Simulation summary

Task: estimate the r2SCAN result for Ir4Zn5Ga [C2/m].
Answer: ħω_p 4.50 eV, √⟨v_F²⟩ 6.81 ×10⁵ m/s, bulk resistivity × electron mean free path 18.2 ×10⁻¹⁶ Ω m², minimum plasma energy ħω_p 4.12 eV, maximum plasma frequency 5.06 eV and product of resistivity and electron mean free path along the most favourable axis 14.8 ×10⁻¹⁶ Ω m²

Task: estimate the r2SCAN result for Sc4RhGa2Al [R-3m].
Answer: ħω_p 3.44 eV, √⟨v_F²⟩ 4.63 ×10⁵ m/s, bulk resistivity × electron mean free path 20.1 ×10⁻¹⁶ Ω m², minimum plasma energy ħω_p 3.42 eV, maximum plasma frequency 3.47 eV and product of resistivity and electron mean free path along the most favourable axis 19.6 ×10⁻¹⁶ Ω m²

Task: estimate the r2SCAN result for LaFeCoB2 [I-4m2].
Answer: ħω_p 2.66 eV, √⟨v_F²⟩ 3.48 ×10⁵ m/s, bulk resistivity × electron mean free path 25.1 ×10⁻¹⁶ Ω m², minimum plasma energy ħω_p 2.64 eV, maximum plasma frequency 2.71 eV and product of resistivity and electron mean free path along the most favourable axis 24.5 ×10⁻¹⁶ Ω m²

Q: What does r2SCAN give for CrMn6Ge6 [P6/mmm]?
A: The ħω_p is 3.10 eV, the √⟨v_F²⟩ is 4.06 ×10⁵ m/s, the bulk resistivity × electron mean free path is 24.0 ×10⁻¹⁶ Ω m², the minimum plasma energy ħω_p is 2.64 eV, the maximum plasma frequency is 3.85 eV and the product of resistivity and electron mean free path along the most favourable axis is 20.4 ×10⁻¹⁶ Ω m².

Task: estimate the r2SCAN result for ordered IrGa0.8Al0.2 [P4/mmm].
Answer: ħω_p 4.56 eV, √⟨v_F²⟩ 5.36 ×10⁵ m/s, bulk resistivity × electron mean free path 17.5 ×10⁻¹⁶ Ω m², minimum plasma energy ħω_p 4.47 eV, maximum plasma frequency 4.74 eV and product of resistivity and electron mean free path along the most favourable axis 14.3 ×10⁻¹⁶ Ω m²

Q: What does r2SCAN give for Y2MgRh5Ge2 [P4/mbm]?
A: The ħω_p is 3.42 eV, the √⟨v_F²⟩ is 5.29 ×10⁵ m/s, the bulk resistivity × electron mean free path is 23.0 ×10⁻¹⁶ Ω m², the minimum plasma energy ħω_p is 1.99 eV, the maximum plasma frequency is 5.21 eV and the product of resistivity and electron mean free path along the most favourable axis is 10.5 ×10⁻¹⁶ Ω m².

Q: What does r2SCAN give for FeAl2 [Pnma]?
A: The ħω_p is 1.83 eV, the √⟨v_F²⟩ is 2.02 ×10⁵ m/s, the bulk resistivity × electron mean free path is 33.0 ×10⁻¹⁶ Ω m², the minimum plasma energy ħω_p is 1.79 eV, the maximum plasma frequency is 1.86 eV and the product of resistivity and electron mean free path along the most favourable axis is 32.3 ×10⁻¹⁶ Ω m².

Task: estimate the r2SCAN result for Pd4Zn3 [R-3].
Answer: ħω_p 4.88 eV, √⟨v_F²⟩ 5.59 ×10⁵ m/s, bulk resistivity × electron mean free path 13.0 ×10⁻¹⁶ Ω m², minimum plasma energy ħω_p 4.27 eV, maximum plasma frequency 5.16 eV and product of resistivity and electron mean free path along the most favourable axis 12.0 ×10⁻¹⁶ Ω m²

Task: estimate the r2SCAN result for Ba2AgAu3Sn4 [P-4m2].
Answer: ħω_p 4.74 eV, √⟨v_F²⟩ 7.60 ×10⁵ m/s, bulk resistivity × electron mean free path 17.1 ×10⁻¹⁶ Ω m², minimum plasma energy ħω_p 3.69 eV, maximum plasma frequency 5.18 eV and product of resistivity and electron mean free path along the most favourable axis 14.1 ×10⁻¹⁶ Ω m²

Task: estimate the r2SCAN result for MgCu4Al3 [P4/mmm].
Answer: ħω_p 6.83 eV, √⟨v_F²⟩ 10.4 ×10⁵ m/s, bulk resistivity × electron mean free path 11.8 ×10⁻¹⁶ Ω m², minimum plasma energy ħω_p 6.82 eV, maximum plasma frequency 6.83 eV and product of resistivity and electron mean free path along the most favourable axis 11.7 ×10⁻¹⁶ Ω m²

Task: estimate the r2SCAN result for Fe5B2As [I4/mcm].
Answer: ħω_p 2.32 eV, √⟨v_F²⟩ 2.21 ×10⁵ m/s, bulk resistivity × electron mean free path 22.2 ×10⁻¹⁶ Ω m², minimum plasma energy ħω_p 1.71 eV, maximum plasma frequency 2.58 eV and product of resistivity and electron mean free path along the most favourable axis 18.7 ×10⁻¹⁶ Ω m²

Task: estimate the r2SCAN result for Zr2PtGa3 [Fmmm].
Answer: ħω_p 2.70 eV, √⟨v_F²⟩ 3.58 ×10⁵ m/s, bulk resistivity × electron mean free path 27.0 ×10⁻¹⁶ Ω m², minimum plasma energy ħω_p 2.33 eV, maximum plasma frequency 3.01 eV and product of resistivity and electron mean free path along the most favourable axis 22.3 ×10⁻¹⁶ Ω m²

Task: estimate the r2SCAN result for HfCo8Zn3 [P3m1].
Answer: ħω_p 3.93 eV, √⟨v_F²⟩ 2.98 ×10⁵ m/s, bulk resistivity × electron mean free path 11.6 ×10⁻¹⁶ Ω m², minimum plasma energy ħω_p 3.79 eV, maximum plasma frequency 4.21 eV and product of resistivity and electron mean free path along the most favourable axis 11.1 ×10⁻¹⁶ Ω m²

Q: What does r2SCAN give for HfRhGe [P-62m]?
A: The ħω_p is 2.87 eV, the √⟨v_F²⟩ is 3.04 ×10⁵ m/s, the bulk resistivity × electron mean free path is 19.4 ×10⁻¹⁶ Ω m², the minimum plasma energy ħω_p is 2.35 eV, the maximum plasma frequency is 3.70 eV and the product of resistivity and electron mean free path along the most favourable axis is 13.4 ×10⁻¹⁶ Ω m².

Q: What does r2SCAN give for Hf8FeZn2 [C2/m]?
A: The ħω_p is 2.17 eV, the √⟨v_F²⟩ is 2.43 ×10⁵ m/s, the bulk resistivity × electron mean free path is 27.4 ×10⁻¹⁶ Ω m², the minimum plasma energy ħω_p is 1.87 eV, the maximum plasma frequency is 2.47 eV and the product of resistivity and electron mean free path along the most favourable axis is 22.6 ×10⁻¹⁶ Ω m².

Q: What does r2SCAN give for Cu2PdAsSe4 [I-4]?
A: The ħω_p is 2.93 eV, the √⟨v_F²⟩ is 3.51 ×10⁵ m/s, the bulk resistivity × electron mean free path is 22.2 ×10⁻¹⁶ Ω m², the minimum plasma energy ħω_p is 2.88 eV, the maximum plasma frequency is 3.03 eV and the product of resistivity and electron mean free path along the most favourable axis is 21.3 ×10⁻¹⁶ Ω m².

Task: estimate the r2SCAN result for Zr3Ir2Zn3 [P-62m].
Answer: ħω_p 3.97 eV, √⟨v_F²⟩ 4.49 ×10⁵ m/s, bulk resistivity × electron mean free path 15.1 ×10⁻¹⁶ Ω m², minimum plasma energy ħω_p 3.03 eV, maximum plasma frequency 5.37 eV and product of resistivity and electron mean free path along the most favourable axis 9.07 ×10⁻¹⁶ Ω m²

Task: estimate the r2SCAN result for HfTa2Ru3 [P4/mmm].
Answer: ħω_p 4.67 eV, √⟨v_F²⟩ 4.06 ×10⁵ m/s, bulk resistivity × electron mean free path 10.3 ×10⁻¹⁶ Ω m², minimum plasma energy ħω_p 4.08 eV, maximum plasma frequency 4.93 eV and product of resistivity and electron mean free path along the most favourable axis 9.22 ×10⁻¹⁶ Ω m²

Task: estimate the r2SCAN result for Zr4C2S [R-3m].
Answer: ħω_p 2.01 eV, √⟨v_F²⟩ 2.53 ×10⁵ m/s, bulk resistivity × electron mean free path 38.6 ×10⁻¹⁶ Ω m², minimum plasma energy ħω_p 0.88 eV, maximum plasma frequency 2.38 eV and product of resistivity and electron mean free path along the most favourable axis 28.4 ×10⁻¹⁶ Ω m²

Q: What does r2SCAN+rVV10 give for La4P3F [Cmmm]?
A: The ħω_p is 3.30 eV, the √⟨v_F²⟩ is 5.18 ×10⁵ m/s, the bulk resistivity × electron mean free path is 24.8 ×10⁻¹⁶ Ω m², the minimum plasma energy ħω_p is 3.17 eV, the maximum plasma frequency is 3.48 eV and the product of resistivity and electron mean free path along the most favourable axis is 23.3 ×10⁻¹⁶ Ω m².

Task: estimate the r2SCAN result for LaPtSn2 [Cmcm].
Answer: ħω_p 3.40 eV, √⟨v_F²⟩ 5.30 ×10⁵ m/s, bulk resistivity × electron mean free path 24.0 ×10⁻¹⁶ Ω m², minimum plasma energy ħω_p 2.67 eV, maximum plasma frequency 3.89 eV and product of resistivity and electron mean free path along the most favourable axis 18.7 ×10⁻¹⁶ Ω m²

Q: What does r2SCAN give for Sc2PtSe [Cmcm]?
A: The ħω_p is 3.49 eV, the √⟨v_F²⟩ is 3.70 ×10⁵ m/s, the bulk resistivity × electron mean free path is 17.2 ×10⁻¹⁶ Ω m², the minimum plasma energy ħω_p is 1.51 eV, the maximum plasma frequency is 4.28 eV and the product of resistivity and electron mean free path along the most favourable axis is 12.3 ×10⁻¹⁶ Ω m².

Task: estimate the r2SCAN result for Zr3CoAl3Si2 [P-62m].
Answer: ħω_p 2.86 eV, √⟨v_F²⟩ 3.47 ×10⁵ m/s, bulk resistivity × electron mean free path 23.1 ×10⁻¹⁶ Ω m², minimum plasma energy ħω_p 2.69 eV, maximum plasma frequency 2.94 eV and product of resistivity and electron mean free path along the most favourable axis 22.9 ×10⁻¹⁶ Ω m²

Q: What does r2SCAN give for SrCeZn4 [Imm2]?
A: The ħω_p is 3.08 eV, the √⟨v_F²⟩ is 3.19 ×10⁵ m/s, the bulk resistivity × electron mean free path is 19.4 ×10⁻¹⁶ Ω m², the minimum plasma energy ħω_p is 2.77 eV, the maximum plasma frequency is 3.44 eV and the product of resistivity and electron mean free path along the most favourable axis is 17.2 ×10⁻¹⁶ Ω m².

Task: estimate the r2SCAN result for Zr2Au3Al2 [C2/m].
Answer: ħω_p 2.69 eV, √⟨v_F²⟩ 3.76 ×10⁵ m/s, bulk resistivity × electron mean free path 28.1 ×10⁻¹⁶ Ω m², minimum plasma energy ħω_p 1.86 eV, maximum plasma frequency 3.54 eV and product of resistivity and electron mean free path along the most favourable axis 18.8 ×10⁻¹⁶ Ω m²

Task: estimate the r2SCAN+rVV10 result for praseodymium monobismuthide [Fm-3m].
Answer: ħω_p 2.26 eV, √⟨v_F²⟩ 7.53 ×10⁵ m/s and bulk resistivity × electron mean free path 73.9 ×10⁻¹⁶ Ω m²

Task: estimate the r2SCAN result for Rb2Cu2ScS4 [C2/m].
Answer: ħω_p 1.70 eV, √⟨v_F²⟩ 2.77 ×10⁵ m/s, bulk resistivity × electron mean free path 48.6 ×10⁻¹⁶ Ω m², minimum plasma energy ħω_p 0.20 eV, maximum plasma frequency 2.39 eV and product of resistivity and electron mean free path along the most favourable axis 26.5 ×10⁻¹⁶ Ω m²

Task: estimate the r2SCAN result for Y2Sc [Cm].
Answer: ħω_p 2.56 eV, √⟨v_F²⟩ 3.01 ×10⁵ m/s, bulk resistivity × electron mean free path 23.8 ×10⁻¹⁶ Ω m², minimum plasma energy ħω_p 2.26 eV, maximum plasma frequency 2.83 eV and product of resistivity and electron mean free path along the most favourable axis 20.5 ×10⁻¹⁶ Ω m²

Task: estimate the r2SCAN result for RhPt6Al [P4/mmm].
Answer: ħω_p 5.05 eV, √⟨v_F²⟩ 3.63 ×10⁵ m/s, bulk resistivity × electron mean free path 8.38 ×10⁻¹⁶ Ω m², minimum plasma energy ħω_p 4.52 eV, maximum plasma frequency 5.29 eV and product of resistivity and electron mean free path along the most favourable axis 7.78 ×10⁻¹⁶ Ω m²

Task: estimate the r2SCAN result for HoCr4Al8 [I4/mmm].
Answer: ħω_p 2.14 eV, √⟨v_F²⟩ 3.23 ×10⁵ m/s, bulk resistivity × electron mean free path 36.6 ×10⁻¹⁶ Ω m², minimum plasma energy ħω_p 1.56 eV, maximum plasma frequency 2.38 eV and product of resistivity and electron mean free path along the most favourable axis 30.3 ×10⁻¹⁶ Ω m²

Task: estimate the r2SCAN result for MoIr2Al8 [Immm].
Answer: ħω_p 2.79 eV, √⟨v_F²⟩ 6.01 ×10⁵ m/s, bulk resistivity × electron mean free path 41.9 ×10⁻¹⁶ Ω m², minimum plasma energy ħω_p 1.33 eV, maximum plasma frequency 4.36 eV and product of resistivity and electron mean free path along the most favourable axis 18.2 ×10⁻¹⁶ Ω m²

Task: estimate the r2SCAN result for Hf4TiN4 [I4/m].
Answer: ħω_p 3.62 eV, √⟨v_F²⟩ 3.93 ×10⁵ m/s, bulk resistivity × electron mean free path 16.6 ×10⁻¹⁶ Ω m², minimum plasma energy ħω_p 2.80 eV, maximum plasma frequency 3.97 eV and product of resistivity and electron mean free path along the most favourable axis 14.4 ×10⁻¹⁶ Ω m²